At the PBEsol+DMFT level, a (010)-oriented surface of hafnium zirconium titanium nitride Hf2ZrTiN2 (#38) (thickness t = 3.7 Å) shows a largest paramagnetic-state d-shell local moment at long times of 0.203 Bohr magnetons, an instantaneous d-shell moment (maximum over sites) of 1.465 Bohr magnetons and a quasiparticle mass enhancement 1/Z of 1.082.

At the PBEsol+DMFT level, Ni3Cu (C2/m) shows a largest paramagnetic-state d-shell local moment at long times of 0.315 Bohr magnetons, an instantaneous d-shell moment (maximum over sites) of 1.023 Bohr magnetons and a quasiparticle mass enhancement 1/Z of 2.213.

At the PBEsol+DMFT level, the rubidium copper manganese telluride RbCuMnTe2 (#44) shows a largest paramagnetic-state d-shell local moment at long times of 4.735 Bohr magnetons and an instantaneous d-shell moment (maximum over sites) of 4.763 Bohr magnetons.

At the PBEsol+DMFT level, CuZnRhO4 (Imma) shows a largest paramagnetic-state d-shell local moment at long times of 0.921 Bohr magnetons and an instantaneous d-shell moment (maximum over sites) of 1.380 Bohr magnetons.